Computed values

Within DFT (r2SCAN), Hf2ZrTiO8 (C222) (+0.5% biaxial strain in the (001) plane) is found to have a calculated minimum direct band gap of 3.444 eV.
SnHgSe$_{2}$ (Cm) was studied in PBE+D3(BJ), where its mean atomic volume equals 26 Å³/atom.